| Compound | Case | Theory | Remark | Result |
|---|---|---|---|---|
| amorphous Ga-Zn-O with Ga:Zn = 5:1 | O atom (neighbours Ga at 1.81 Å (which has 4 O), Ga at 1.91 Å (3 O), Zn at 1.94 Å (4 O); 3.16 Å from the defect) at an O vacancy (charge 0; the missing O was bonded to 3 Ga; nearest metals Ga at 1.6 Å, Ga at 1.6 Å, Ga at 2.9 Å, Zn at 3.7 Å and Ga at 3.7 Å) | r2SCAN | not checked against measurements; a learned potential made the glass; with the core hole its sign may differ | initial-state oxygen 1s core-electron binding energy minus its mean value in the film without defects -0.62 eV; change in the atom's initial-state O 1s binding energy on introducing the defect -0.56 eV |
| amorphous indium gallium zinc oxide with an atomic ratio of In:Ga:Zn = 2:3:1 | O atom (bonded to 1 In and 2 Ga; 3.11 Å from the defect) at an O vacancy (charge +2; the missing O was bonded to 2 In, 1 Ga and 1 Zn; nearest metals In at 2.3 Å, In at 2.6 Å, Zn at 2.7 Å, Ga at 2.7 Å and In at 3.4 Å) | r2SCAN | not checked against measurements; a learned potential made the glass; without the cell's charged background, about 0.2 eV higher per unit of positive charge; with the core hole its sign may differ | initial-state oxygen 1s core-electron binding energy minus its mean value in the film without defects 0.30 eV; change in the atom's initial-state O 1s binding energy on introducing the defect -0.27 eV |
| amorphous indium gallium zinc oxide with an atomic ratio of In:Ga:Zn = 1:1:2 | O atom (bonded to 1 In, 1 Ga and 2 Zn; to 1 Ga and 2 Zn without the defect; 1.99 Å from the defect) at an O vacancy (charge +2; the missing O was bonded to 2 In and 2 Zn; nearest metals Zn at 1.8 Å, In at 2.3 Å, In at 2.3 Å, Zn at 2.8 Å and Ga at 3.3 Å) | r2SCAN | not checked against measurements; a learned potential made the glass; without the cell's charged background, about 0.2 eV higher per unit of positive charge; with the core hole its sign may differ | initial-state oxygen 1s core-electron binding energy minus its mean value in the film without defects 0.06 eV; change in the atom's initial-state O 1s binding energy on introducing the defect 0.64 eV |
| amorphous In-Ga-Zn oxide (In:Ga:Zn = 3:1:1) | O atom (bonded to 1 In, 1 Ga and 2 Zn; 3.56 Å from the defect) at interstitial H (charge -1; as H on metal; nearest metals Zn at 1.6 Å, In at 2.3 Å, In at 2.6 Å, Zn at 3.7 Å and Ga at 3.7 Å) | r2SCAN | not checked against measurements; a learned potential made the glass; usually not the lowest form at this charge; includes a lasting rearrangement of the glass; without the cell's charged background, about 0.2 eV higher per unit of positive charge; with the core hole its sign may differ | initial-state oxygen 1s core-electron binding energy minus its mean value in the film without defects 0.18 eV; change in the atom's initial-state O 1s binding energy on introducing the defect -0.13 eV |
| amorphous indium gallium zinc oxide with an atomic ratio of In:Ga:Zn = 1:4:1 | O atom (bonded to 2 Ga and 1 Zn; 3.43 Å from the defect) at interstitial H (charge -1; as H on metal; nearest metals Zn at 1.7 Å, In at 1.8 Å, Ga at 2.8 Å, Ga at 2.9 Å and Ga at 3.4 Å) | r2SCAN | not checked against measurements; a learned potential made the glass; usually not the lowest form at this charge; without the cell's charged background, about 0.2 eV higher per unit of positive charge; with the core hole its sign may differ | initial-state oxygen 1s core-electron binding energy minus its mean value in the film without defects 0.03 eV; change in the atom's initial-state O 1s binding energy on introducing the defect -0.45 eV |
| amorphous indium gallium zinc oxide with an atomic ratio of In:Ga:Zn = 3:2:1 | O atom (bonded to 3 In and 1 Ga; 3.08 Å from the defect) at interstitial H (charge -1; as a hydroxyl; nearest metals Ga at 2.3 Å, In at 2.3 Å, In at 2.6 Å, In at 2.9 Å and Ga at 2.9 Å) | r2SCAN | not checked against measurements; a learned potential made the glass; it may ionize in a larger cell; metals trap two of the electrons, and in HSE06 such forms are almost never as stable as charge +1; without the cell's charged background, about 0.2 eV higher per unit of positive charge; with the core hole its sign may differ | initial-state oxygen 1s core-electron binding energy minus its mean value in the film without defects -0.21 eV; change in the atom's initial-state O 1s binding energy on introducing the defect -0.14 eV |
| amorphous In-Zn-O with In:Zn = 5:1 | O atom (bonded to 3 In; 3.51 Å from the defect) at interstitial H (charge +1; as a hydroxyl; nearest metals Zn at 2.3 Å, Zn at 2.3 Å, In at 2.5 Å, In at 2.6 Å and In at 2.7 Å) | r2SCAN | not checked against measurements; a learned potential made the glass; without the cell's charged background, about 0.2 eV higher per unit of positive charge; with the core hole its sign may differ | initial-state oxygen 1s core-electron binding energy minus its mean value in the film without defects -0.32 eV; change in the atom's initial-state O 1s binding energy on introducing the defect 0.09 eV |
| amorphous In-Ga-O with In:Ga = 2:1 | O atom (bonded to 2 In and 2 Ga; 3.75 Å from the defect) at an O vacancy holding two H (charge +2; as one H on metal and a hydroxyl; the missing O was bonded to 1 In and 2 Ga; nearest metals Ga at 1.8 Å, Ga at 2.0 Å, In at 2.6 Å, In at 3.3 Å and In at 3.3 Å) | r2SCAN | not checked against measurements; a learned potential made the glass; includes a lasting rearrangement of the glass; without the cell's charged background, about 0.2 eV higher per unit of positive charge; with the core hole its sign may differ | initial-state oxygen 1s core-electron binding energy minus its mean value in the film without defects 0.06 eV; change in the atom's initial-state O 1s binding energy on introducing the defect 0.22 eV |
| amorphous In-Ga-O with In:Ga = 1:1 | O atom (bonded to 3 In and 1 Ga; 3.53 Å from the defect) at interstitial H (charge +1; as a hydroxyl; nearest metals In at 2.4 Å, Ga at 2.4 Å, Ga at 2.5 Å, In at 2.6 Å and In at 3.8 Å) | r2SCAN | not checked against measurements; a learned potential made the glass; without the cell's charged background, about 0.2 eV higher per unit of positive charge; with the core hole its sign may differ | initial-state oxygen 1s core-electron binding energy minus its mean value in the film without defects 0.21 eV; change in the atom's initial-state O 1s binding energy on introducing the defect 0.42 eV |
| amorphous In-Ga-O with In:Ga = 1:5 | O atom (bonded to 3 Ga; 2.94 Å from the defect) at an O vacancy holding one H (charge +1; as H on metal; the missing O was bonded to 4 Ga; nearest metals Ga at 1.9 Å, Ga at 2.2 Å, Ga at 2.3 Å, Ga at 2.5 Å and Ga at 3.3 Å) | r2SCAN | not checked against measurements; a learned potential made the glass; without the cell's charged background, about 0.2 eV higher per unit of positive charge; with the core hole its sign may differ | initial-state oxygen 1s core-electron binding energy minus its mean value in the film without defects 0.14 eV; change in the atom's initial-state O 1s binding energy on introducing the defect 0.27 eV |
| amorphous In-Zn-O with In:Zn = 2:1 | O atom (bonded to 2 In and 2 Zn; 3.35 Å from the defect) at interstitial H (charge +1; as a hydroxyl; nearest metals In at 2.6 Å, In at 2.7 Å, In at 2.7 Å, Zn at 2.8 Å and In at 2.9 Å) | r2SCAN | not checked against measurements; a learned potential made the glass; includes a lasting rearrangement of the glass; without the cell's charged background, about 0.2 eV higher per unit of positive charge; with the core hole its sign may differ | initial-state oxygen 1s core-electron binding energy minus its mean value in the film without defects -0.04 eV; change in the atom's initial-state O 1s binding energy on introducing the defect -0.07 eV |
| amorphous indium gallium zinc oxide with an atomic ratio of In:Ga:Zn = 5:1:3 | O atom (bonded to 1 In, 1 Ga and 2 Zn; 3.17 Å from the defect) at an O vacancy holding one H (charge -1; as H on metal; the missing O was bonded to 2 In and 2 Zn; nearest metals Zn at 1.7 Å, Zn at 2.0 Å, In at 2.3 Å, In at 2.4 Å and Ga at 3.5 Å) | r2SCAN | not checked against measurements; a learned potential made the glass; it may ionize in a larger cell; metals trap two of the electrons, and in HSE06 such forms are almost never as stable as charge +1; without the cell's charged background, about 0.2 eV higher per unit of positive charge; with the core hole its sign may differ | initial-state oxygen 1s core-electron binding energy minus its mean value in the film without defects 0.97 eV; change in the atom's initial-state O 1s binding energy on introducing the defect 0.14 eV |
| amorphous Ga-Zn-O with Ga:Zn = 1:1 | O atom (bonded to 2 Ga and 2 Zn; to 2 Ga and 1 Zn without the defect; 3.21 Å from the defect) at interstitial H (charge -1; as a hydroxyl; nearest metals Ga at 2.5 Å, Zn at 2.6 Å, Zn at 2.7 Å, Ga at 2.7 Å and Ga at 3.6 Å) | r2SCAN | not checked against measurements; a learned potential made the glass; metals trap two of the electrons; includes a lasting rearrangement of the glass; without the cell's charged background, about 0.2 eV higher per unit of positive charge; with the core hole its sign may differ | initial-state oxygen 1s core-electron binding energy minus its mean value in the film without defects -0.17 eV; change in the atom's initial-state O 1s binding energy on introducing the defect -0.38 eV |
| amorphous Ga-Zn oxide (Ga:Zn = 1:2) | O atom (bonded to 1 Ga and 3 Zn; 2.75 Å from the defect) at an O vacancy holding one H (charge -1; as H on metal; the missing O was bonded to 4 Zn; nearest metals Zn at 1.8 Å, Zn at 1.8 Å, Zn at 2.0 Å, Zn at 2.2 Å and Ga at 3.1 Å) | r2SCAN | not checked against measurements; a learned potential made the glass; it may ionize in a larger cell; metals trap two of the electrons, and in HSE06 such forms are almost never as stable as charge +1; without the cell's charged background, about 0.2 eV higher per unit of positive charge; with the core hole its sign may differ | initial-state oxygen 1s core-electron binding energy minus its mean value in the film without defects 0.19 eV; change in the atom's initial-state O 1s binding energy on introducing the defect -0.14 eV |
| amorphous Ga-Zn-O with Ga:Zn = 2:1 | O atom (bonded to 1 Ga and 2 Zn; 2.99 Å from the defect) at an O vacancy holding one H (charge +1; as H on metal; the missing O was bonded to 3 Ga; nearest metals Ga at 1.8 Å, Ga at 1.9 Å, Ga at 2.8 Å, Ga at 3.5 Å and Ga at 3.7 Å) | r2SCAN | not checked against measurements; a learned potential made the glass; includes a lasting rearrangement of the glass; without the cell's charged background, about 0.2 eV higher per unit of positive charge; with the core hole its sign may differ | initial-state oxygen 1s core-electron binding energy minus its mean value in the film without defects -0.48 eV; change in the atom's initial-state O 1s binding energy on introducing the defect 0.04 eV |
| amorphous In-Ga-O with In:Ga = 1:2 | O atom (bonded to 2 In and 1 Ga; 3.06 Å from the defect) at an O vacancy holding one H (charge +1; as H on metal; the missing O was bonded to 3 In and 1 Ga; nearest metals Ga at 1.9 Å, In at 2.1 Å, In at 2.3 Å, In at 2.7 Å and In at 3.6 Å) | r2SCAN | not checked against measurements; a learned potential made the glass; without the cell's charged background, about 0.2 eV higher per unit of positive charge; with the core hole its sign may differ | initial-state oxygen 1s core-electron binding energy minus its mean value in the film without defects 0.00 eV; change in the atom's initial-state O 1s binding energy on introducing the defect 0.12 eV |
| amorphous In2O3 | O atom (neighbours In at 2.12 Å (which has 6 O), In at 2.15 Å (6 O), In at 2.21 Å (6 O)), defect-free, melt-quenched sample 5 | r2SCAN | not checked against measurements; a learned potential made the glass | initial-state oxygen 1s core-electron binding energy minus its mean value in the film without defects 0.03 eV |
| amorphous In-Ga-Zn oxide (In:Ga:Zn = 1:3:6) | O atom (bonded to 1 Ga and 2 Zn; 3.33 Å from the defect) at an O vacancy (charge 0; the missing O was bonded to 1 Ga and 3 Zn; nearest metals Ga at 1.6 Å, Zn at 1.7 Å, Zn at 1.8 Å, Zn at 2.7 Å and Zn at 3.0 Å) | r2SCAN | not checked against measurements; a learned potential made the glass; with the core hole its sign may differ | initial-state oxygen 1s core-electron binding energy minus its mean value in the film without defects 0.11 eV; change in the atom's initial-state O 1s binding energy on introducing the defect -0.09 eV |
| amorphous Ga-Zn-O with Ga:Zn = 1:5 | O atom (bonded to 1 Ga and 2 Zn; 1.84 Å from the defect) at interstitial H (charge -1; as a hydroxyl; nearest metals Zn at 2.4 Å, Zn at 2.5 Å, Zn at 2.5 Å, Zn at 2.6 Å and Ga at 2.8 Å) | r2SCAN | not checked against measurements; a learned potential made the glass; metals trap two of the electrons, and in HSE06 such forms are almost never as stable as charge +1; includes a lasting rearrangement of the glass; without the cell's charged background, about 0.2 eV higher per unit of positive charge; with the core hole its sign may differ | initial-state oxygen 1s core-electron binding energy minus its mean value in the film without defects 0.73 eV; change in the atom's initial-state O 1s binding energy on introducing the defect 0.47 eV |
| amorphous Ga2O3 | O atom (bonded to 3 Ga; 2.90 Å from the defect) at an O vacancy holding one H (charge -1; as H on metal; the missing O was bonded to 3 Ga; nearest metals Ga at 2.0 Å, Ga at 2.0 Å, Ga at 2.6 Å, Ga at 2.7 Å and Ga at 3.0 Å) | r2SCAN | not checked against measurements; a learned potential made the glass; metals trap two of the electrons; without the cell's charged background, about 0.2 eV higher per unit of positive charge; with the core hole its sign may differ | initial-state oxygen 1s core-electron binding energy minus its mean value in the film without defects 0.40 eV; change in the atom's initial-state O 1s binding energy on introducing the defect -0.07 eV |
| amorphous In-Zn-O with In:Zn = 1:2 | O atom (bonded to 1 In and 3 Zn; 3.18 Å from the defect) at an O vacancy (charge +2; the missing O was bonded to 2 In and 1 Zn; nearest metals In at 2.1 Å, Zn at 2.2 Å, In at 2.3 Å, Zn at 2.6 Å and Zn at 3.2 Å) | r2SCAN | not checked against measurements; a learned potential made the glass; without the cell's charged background, about 0.2 eV higher per unit of positive charge; with the core hole its sign may differ | initial-state oxygen 1s core-electron binding energy minus its mean value in the film without defects 0.41 eV; change in the atom's initial-state O 1s binding energy on introducing the defect 0.15 eV |
| amorphous indium gallium zinc oxide with an atomic ratio of In:Ga:Zn = 1:1:4 | O atom (of a hydroxyl; neighbours Zn at 2.03 Å (which has 4 O), Zn at 2.12 Å (5 O), In at 2.14 Å (5 O); H at 0.995 Å; 1.0 Å from the defect) at interstitial H (charge +1; as a hydroxyl; nearest metals Zn at 2.4 Å, Zn at 2.4 Å, Zn at 2.4 Å, Zn at 2.6 Å and In at 2.7 Å) | r2SCAN | not checked against measurements; a learned potential made the glass; includes a lasting rearrangement of the glass; without the cell's charged background, about 0.2 eV higher per unit of positive charge; with the core hole its sign may differ | initial-state oxygen 1s core-electron binding energy minus its mean value in the film without defects 0.45 eV; change in the atom's initial-state O 1s binding energy on introducing the defect 0.53 eV |
| amorphous indium gallium zinc oxide with an atomic ratio of In:Ga:Zn = 2:1:2 | O atom (bonded to 1 In, 1 Ga and 1 Zn; to 2 In, 1 Ga and 1 Zn without the defect; 2.29 Å from the defect) at an O vacancy (charge +2; the missing O was bonded to 2 In, 1 Ga and 1 Zn; nearest metals Zn at 2.0 Å, Ga at 2.5 Å, In at 2.6 Å, In at 2.7 Å and Ga at 2.8 Å) | r2SCAN | not checked against measurements; a learned potential made the glass; without the cell's charged background, about 0.2 eV higher per unit of positive charge; with the core hole its sign may differ | initial-state oxygen 1s core-electron binding energy minus its mean value in the film without defects -0.12 eV; change in the atom's initial-state O 1s binding energy on introducing the defect 0.07 eV |
| amorphous In-Ga-O with In:Ga = 3:1 | O atom (bonded to 4 In; 3.93 Å from the defect) at interstitial H (charge +1; as a hydroxyl; nearest metals In at 2.4 Å, In at 2.6 Å, In at 2.6 Å, In at 2.8 Å and In at 2.9 Å) | r2SCAN | not checked against measurements; a learned potential made the glass; without the cell's charged background, about 0.2 eV higher per unit of positive charge; with the core hole its sign may differ | initial-state oxygen 1s core-electron binding energy minus its mean value in the film without defects -0.02 eV; change in the atom's initial-state O 1s binding energy on introducing the defect 0.28 eV |